Computed values

| crystal | space group | case | method | remark | surface energy referenced to the bulk and molecular H₂ [J m-2] |
|---|---|---|---|---|---|
| 2H-Ge (112̄0) | - | 4.1-Å-thick slab passivated with hydrogen | PBEsol | doubtful: it includes the strain energy of another functional's geometry | 0.293 |
| 2H-SiC (112̄0) | P6₃mc | 9.2-Å-thick slab passivated with hydrogen | r2SCAN | - | 0.015 |
| ordered Si₀.₅Ge₀.₅ (100) | Pmma | 4.0-Å-thick slab passivated with hydrogen | PBE | - | 0.221 |
| diamond cubic Si (111) | Fd3̄m | 12.5-Å-thick slab passivated with hydrogen | PBEsol | - | 0.152 |
| SnSi₂Ge₃ (010) | Imm2 | 6.1-Å-thick slab passivated with hydrogen | AM05 | doubtful: it includes the strain energy of another functional's geometry | 0.169 |